ScCr2AlO6 (R3, #146), neutral Sc interstitial, 40-atom host supercell by LDA+U => total spin moment per cell 25 Bohr magnetons, max. atomic spin moment m_s 3.078 Bohr magnetons
RbMgMnCl6 (C2, #5) by r²SCAN+rVV10 => net spin moment 0.44 Bohr magnetons per atom